[DFT-PBE] molybdenum mononitride (MoN) (P6_3/mmc, No. 194), -0.8% (0001) biaxial strain: unit-cell edge length a = 2.835 Å, length of lattice vector c = 11.44 Å, crystallographic density D_x = 9.171 g cm⁻³, mean nearest-neighbour distance = 2.158 Å, shortest center-to-vertex distance in the N coordination polyhedron = 2.142 Å, maximum distance from N to its first-shell neighbors = 2.206 Å; vs measured: unstrained MoN (hexagonal): density = 9.2 g/cm³ (298 K)
[DFT (LDA)] AlInAu2Sb4 (P222, No. 16), at the lattice parameters of AlInGa2Sb4: electronic density of states near the Fermi level (within about 0.2 eV) = 0.519 states/eV per atom